Computed values

| Crystal | System | Theory | Remark | E_rel of the parent bulk at equal strain (ref. unstrained bulk m-phase, P21/c) [meV per cation] |
|---|---|---|---|---|
| unsupported (100) nanosheet comprising 6 cationic layers of orthorhombic Pca21-ZrO2 | polar axis ∥ c, biaxial strain ε = +1.5%, uncapped | one-shot HSE06 on r2SCAN+rVV10 orbitals and geometries | not checked against measurements | 86.4 |
| free-standing cubic (P-43m) HfO2(111) slab with 5 cation layers | at +1.5% biaxial strain, bare, held to its symmetry | r2SCAN on r2SCAN+rVV10 geometries | not checked against measurements | 184.8 |